DFT results

Compound  Symmetry  Case  Functional  Remark  Result
vitreous GeO2  -  reaction Ge-O + HCl → Ge-Cl + H-O of one molecule with one Ge-O bond, attack at the Ge of one GeO4 unit, 1.74 Å bond taken as typical, leaving O shared by 2 Ge with a bridging angle of 127°  rev-vdW-DF2 on r²SCAN+rVV10 geometries  barely checked against measurements; a learned potential made the glass; other bonds change too; probably about 0.2 eV too low, to judge by coupled cluster on molecules; the attacked bond doesn't fully break; a higher saddle may lie on the way  transition-state energy (relative to the free gas and the empty glass) 0.66 eV; activation barrier (from the molecule's lowest state beside the bond) 1.05 eV
Si self-diffusion along the Σ3 (112)[1-10] symmetric tilt grain boundary in diamond-cubic Si  -  in the 0 charge state  PBEsol  not checked against measurements  migration barrier of the Si vacancy (along [1-10]) 0.88 eV; migration barrier of the Si vacancy (along [11-1]) 1.44 eV; migration barrier of the Si self-interstitial (along [1-10]) 0.41 eV
MoO2Cl2 on GaAs(100)-(2×2) whose outermost layer consists of As-S pairs  -  0.78 intact molecules per nm²  HSE06-D3//r²SCAN+rVV10  not checked against measurements  adsorption energy (negative if bound) -1.06 eV
clean β-Si3N4(0001) surface  -  C atom (in C12H9Co2O6; bonded to 2 C and 2 Co) of reacted dicobalt hexacarbonyl tert-butylacetylene (split into C12H9Co2O6 (on N and Si) and H (on N)), surface coverage 0.67 nm⁻²  PBEsol ΔSCF on r²SCAN+rVV10 geometries  not checked against measurements; the surface is metastable, as it has a lower form; other products may be lower  core-level C 1s binding-energy shift (relative to C bonded to 2 C and 2 Co in gaseous CCTBA) -0.87 eV
baddeleyite-type hafnium dioxide  -  complex formed by Lu at the Hf position and Ta at the Hf position, energetically preferred configuration in each charge state  HSE06  not checked against measurements  relaxation volume (charge 0) 1.4 Å³; slope of the formation energy with tensile biaxial strain in the (001) plane (charge 0) -20 meV/%; slope of the formation energy with tensile strain under uniaxial stress along [100] (charge 0) -9 meV/%
amorphous oxide with a metal composition of In:Ga:Zn = 3:1:2  -  Ga atom (bonded to 4 O; 3.89 Å from the defect) at an O vacancy holding two H (charge +2; as one H on metal and a hydroxyl; the missing O was bonded to 4 In; nearest metals In at 2.1 Å, In at 2.3 Å, In at 2.3 Å, In at 2.6 Å and Ga at 3.5 Å)  r2SCAN  such values missed their lab check; a learned potential made the glass  quadrupole coupling C_Q of ⁷¹Ga 11.5 MHz; field-gradient asymmetry η 0.59
Ni substituting for W at the Σ9 (114)[1-10] symmetric tilt grain boundary in bcc W  -  one nickel atom for every 0.21 nm² of grain boundary, elongated normal to it at 0 K with transverse dimensions constrained, 34-site bicrystal of least width 4.5 Å, boundaries separated by 13 Å, strain based on the clean bicrystal's length, positive values tensile  PBEsol  not fully relaxed  normal stress (at 15% strain) 18.7 GPa
gas-phase formation of Sc(CH3S)Cl2 and HCl from ScCl3 and CH3SH by protonolysis  -  -  r²SCAN-D4//ωB97X-D3(BJ)  the same calculation in ωB97M-V missed its lab check on transition metals' reaction enthalpies  reaction enthalpy at 298 K 70.8 kJ/mol
HfN  Fm-3m  Fe migration by the vacancy mechanism, on N's site, paired with a vacancy of N  PBEsol on r²SCAN geometries  not checked against measurements  solute-vacancy binding energy (positive if they attract) 0.07 eV
reaction Hf(CH3)Cp2* → HfCp2* + CH3* on Si-terminated HfSi(210) (axes b < c < a)  -  -  harmonic transition-state theory on RPBE//rev-vdW-DF2  -  log10 of the forward rate constant in s⁻¹ (200 °C) 5.3; log10 of the forward rate constant in s⁻¹ (300 °C) 6.6; log10 of the forward rate constant in s⁻¹ (400 °C) 7.6; log10 of the backward rate constant in s⁻¹ (300 °C, per site at unit coverages) 13.1
baddeleyite (zirconium oxide)  -  complex formed by Ca at the Zr position and Si at the Zr position, charge -1, spin 1/2, about C1 symmetry, nucleus: O with 1 O at 2.13 Å and 3 Zr at 2.18 to 2.26 Å, with the most spin  HSE06  this charge is never the stable one  isotropic ¹⁷O hyperfine coupling a -71.5 MHz; axial ¹⁷O hyperfine coupling b (A∥ = a + 2b) -103 MHz; quadrupole coupling eQVzz/h of ¹⁷O -10.7 MHz; field-gradient asymmetry η 0.10; net spin on the atom (in its Voronoi cell) 0.658 electrons; net s spin on the atom (in its PAW sphere) 0.013 electrons
vitreous SrTiO3  -  reaction Sr-O + H2 → Sr-H + H-O of one molecule with one Sr-O bond, lowest value found among bonds of this type  rev-vdW-DF2 on r²SCAN+rVV10 geometries  the same calculation in r2SCAN+rVV10 missed its lab check on reaction energies; a learned potential made the glass; the search is unsure in glasses with a metal; reducing the cations instead may be far more favourable; the attacked bond doesn't fully break  reaction energy (from the free gas and the empty glass, negative if favourable) 0.22 eV
aqueous-phase rupture of the Ge–N linkage in GeF3-NHGe(OH)3, a molecular model of surface-oxidised germanium nitride, by water alone  -  extra explicit H2O: 3, medium: pure water, mechanism: associative  LC-ωPBE-D3(BJ)/SMD//B3LYP-D4  this method missed its lab check  Gibbs energy of the fourth intermediate relative to the separated reactants (adduct, 25 °C) -53.8 kJ/mol; Gibbs energy of the fifth transition state relative to the separated reactants (Ge-N breaks, 25 °C) -9.4 kJ/mol; Gibbs energy of the product complex relative to the separated reactants (25 °C) -69.8 kJ/mol
amorphous phase of InGaZnO4 (270 K/ps quench)  -  O atom (of a hydroxyl; neighbours Ga at 1.92 Å (which has 4 O), Zn at 2.17 Å (4 O), In at 2.19 Å (6 O); H at 0.989 Å; 0.99 Å from the defect) at interstitial H (charge +1; as a hydroxyl; nearest metals Ga at 2.4 Å, Zn at 2.6 Å, Ga at 2.6 Å, In at 2.7 Å and In at 2.7 Å), 1 eV broadening, energies calibrated against the measured ZnO peak  LAK with a full core hole on r²SCAN geometries  such values missed their lab check; a learned potential made the glass  onset of the O K-edge absorption (where the cross-section reaches 0.25 Mb) 534.04 eV; centroid of the O K-edge absorption (over 528 to 548 eV) 539.94 eV; peak energy of the O K-edge absorption (1st of 4 peaks) 535.7 eV; peak energy of the O K-edge absorption (2nd of 4 peaks) 537.3 eV; peak energy of the O K-edge absorption (3rd of 4 peaks) 538.8 eV; peak energy of the O K-edge absorption (4th of 4 peaks) 540.0 eV
Al4Sb3As  P-43m  Pt on Al's site, an ordered alloy  r²SCAN+rVV10 with HSE06 band edges  such peaks were too low in GaN  emission peak if radiative (hole capture at charge -1) 0.70 eV
amorphous oxide with a metal composition of In:Ga:Zn = 2:3:1  -  O atom (neighbours Ga at 1.84 Å (which has 4 O), Ga at 1.91 Å (5 O), In at 2.37 Å (5 O), In at 2.39 Å (6 O); 3.91 Å from the defect) at an O vacancy holding one H (charge -1; as H on metal; the missing O was bonded to 2 In, 1 Ga and 1 Zn; nearest metals In at 1.7 Å, Zn at 2.2 Å, Ga at 2.3 Å, In at 3.1 Å and Ga at 3.4 Å)  HSE06 on r²SCAN geometries  such values missed their lab check; a learned potential made the glass; it may ionize in a larger cell; metals trap two of the electrons, and in HSE06 such forms are almost never as stable as charge +1  quadrupole coupling C_Q of ¹⁷O 2.71 MHz; field-gradient asymmetry η 0.46